When Rh(acac)(cod) adsorbed on Rh(211) (acac: acetylacetonate, cod: 1,5-cyclooctadiene) is calculated with rev-vdW-DF2, the shortest adsorbate-surface Rh-Rh bond length is 2.64 angstrom, the shortest adsorbate-to-substrate H–Rh bond distance is 1.96 angstrom and the d(Rh–O) in the adsorbate is 2.27 angstrom.